Formula, Space group, System, Functional, Result
2H-tungsten diselenide, P63/mmc, Se-on-W antisite defect, the study of a defect in HSE06 (with r2SCAN+rVV10's lattice and size correction), acceptor transition level of the defect above the valence band maximum (HSE06) 0.89 eV; ionisation energy of the defect's deepest level with respect to the nearer band edge (HSE06) 0.63 eV
orthorhombic GeS, Pnma, Br on S's site, the study of a defect in HSE06 (with r2SCAN+rVV10's lattice and size correction), acceptor transition level of the defect above the valence band maximum (HSE06) 1.43 eV; ionisation energy of the defect's deepest level with respect to the nearer band edge (HSE06) 0.26 eV; ionisation energy of the Br donor (E_CBM − ED) from HSE06 0.26 eV
Cd8Te7Se, F-43m, Ni-on-Cd substitution, the study of a defect in HSE06 (with r2SCAN+rVV10's lattice and size correction), acceptor transition level of the defect above the valence band maximum (HSE06) 1.15 eV; ionisation energy of the defect's deepest level with respect to the nearer band edge (HSE06) 0.25 eV
Nb2O2(Se2O5)(SeO3)2, Pc, F-on-O substitution, the study of a defect in HSE06 (with r2SCAN+rVV10's lattice and size correction), acceptor transition level of the defect above the valence band maximum (HSE06) 2.73 eV; ionisation energy of the defect's deepest level with respect to the nearer band edge (HSE06) 1.34 eV; dopant donor ionisation energy from the conduction-band edge calculated with HSE06 1.34 eV
TaNbO4, C2/m, Cl interstitial, the study of a defect in HSE06 (with r2SCAN's lattice and size correction), acceptor transition level of the defect above the valence band maximum (HSE06) 0.41 eV; ionisation energy of the defect's deepest level with respect to the nearer band edge (HSE06) 0.41 eV
Cd2Si(P2O7)2, C2/c, S-on-P substitution, the study of a defect in HSE06 (with r2SCAN's lattice and size correction), acceptor transition level of the defect above the valence band maximum (HSE06) 3.90 eV; ionisation energy of the defect's deepest level with respect to the nearer band edge (HSE06) 2.35 eV; dopant donor ionisation energy from the conduction-band edge calculated with HSE06 2.35 eV
ScSb3Te6, R-3m, Ge-on-Sb substitution, the study of a defect in HSE06 (with r2SCAN+rVV10's lattice and size correction), acceptor transition level of the defect above the valence band maximum (HSE06) 0.02 eV; ionisation energy of the defect's deepest level with respect to the nearer band edge (HSE06) 0.02 eV